Calculated properties

A C atom (in C4H10AlO; bonded to H, O and 2 C) of reacted AlMe2(OiPr) (split into C4H10AlO (on O) and CH3 (on Si)) on amorphous SiO2 with a surface OH density of 4.1 nm⁻² (θ = 0.69 nm⁻²) was studied in r²SCAN ΔSCF on r²SCAN+rVV10 geometries (remark: its lab check passed, but had no case like this; one small patch, and a learned potential made the glass; the surface is metastable, as it has a lower form; other products may be lower), where its EB(C 1s) (adsorbate-free surface E_vac = 0, calibrated to one experimental line) equals 292.14 eV.